DFT results

LuAuSi (space group P-6m2) by DFT (r2SCAN) -> volume 19 Å³ per atom
monoclinic CoTiO₅H₃ (space group Cm) by r2SCAN+rVV10 -> net moment 0.0 μB per atom